DFT results

[r²SCAN+rVV10] strontium copper antimonide (SrCuSb) (space group P6̄m2): colour CIELAB (L*) = 76, colour CIELAB (a*) = -10, colour CIELAB (b*) = 8, colour CIELAB (C*) = 12
[DFT (r2SCAN)] Sr-Ir-In compound SrIr₆In₆ (space group Immm): colour CIELAB (L*) = 80, colour CIELAB (a*) = -2, colour CIELAB (b*) = 7, colour CIELAB (C*) = 7
[DFT (r2SCAN)] Lu2TlC (space group P63/mmc): colour CIELAB (L*) = 76, colour CIELAB (a*) = 1, colour CIELAB (b*) = 11, colour CIELAB (C*) = 11
[DFT (r2SCAN)] La-Rh-Pd compound La₂RhPd (space group Amm2): colour CIELAB (L*) = 79, colour CIELAB (a*) = -2, colour CIELAB (b*) = 4, colour CIELAB (C*) = 5
[DFT (r2SCAN)] Ca2PtIn3 (space group P63/mmc): colour CIELAB (L*) = 80, colour CIELAB (a*) = -2, colour CIELAB (b*) = 1, colour CIELAB (C*) = 2
[DFT (r2SCAN)] titanium nickel phosphide (TiNi₅P) (space group P4/mmm): colour CIELAB (L*) = 82, colour CIELAB (a*) = -1, colour CIELAB (b*) = 0.00, colour CIELAB (C*) = 1
[DFT (r2SCAN)] Sc-Hf compound Sc₃Hf (space group Imm2): colour CIELAB (L*) = 79, colour CIELAB (a*) = 0.00, colour CIELAB (b*) = -3, colour CIELAB (C*) = 3
[DFT (r2SCAN)] Sc-Co-In compound Sc₂CoIn (space group P4/mmm): colour CIELAB (L*) = 73, colour CIELAB (a*) = 0.00, colour CIELAB (b*) = -5, colour CIELAB (C*) = 5
[DFT (r2SCAN)] Y-Mg-Pt compound Y₃Mg₂Pt₃ (space group P6₃/mcm): colour CIELAB (L*) = 80, colour CIELAB (a*) = -4, colour CIELAB (b*) = 19, colour CIELAB (C*) = 19
[DFT (r2SCAN)] Sr-Ir-In-Ga compound SrIrIn₂Ga₂ (space group Pmma): colour CIELAB (L*) = 81, colour CIELAB (a*) = -2, colour CIELAB (b*) = 0.00, colour CIELAB (C*) = 2
[DFT (r2SCAN)] Mg2Pd2Pt3 (space group C2/m): colour CIELAB (L*) = 83, colour CIELAB (a*) = 1, colour CIELAB (b*) = 3, colour CIELAB (C*) = 3
[DFT (r2SCAN)] Sc₈SiSe₄S₃ (space group R3̄m): colour CIELAB (L*) = 62, colour CIELAB (a*) = -4, colour CIELAB (b*) = 6, colour CIELAB (C*) = 7
[DFT (r2SCAN)] Mg-Rh-Pd compound Mg₂RhPd (space group Fm3̄m): colour CIELAB (L*) = 81, colour CIELAB (a*) = 0.00, colour CIELAB (b*) = 5, colour CIELAB (C*) = 5
[DFT (r2SCAN)] CaPtAuAl5 (space group Imm2): colour CIELAB (L*) = 81, colour CIELAB (a*) = -3, colour CIELAB (b*) = -1, colour CIELAB (C*) = 3
[DFT (r2SCAN)] Sr-Au-Sn compound SrAu₄Sn₆ (space group I4̄2m): colour CIELAB (L*) = 86, colour CIELAB (a*) = 0.00, colour CIELAB (b*) = 2, colour CIELAB (C*) = 2
[DFT (r2SCAN)] Sc-Hf-Zn-In compound ScHfZnIn (space group P4mm): colour CIELAB (L*) = 76, colour CIELAB (a*) = 0.00, colour CIELAB (b*) = 2, colour CIELAB (C*) = 2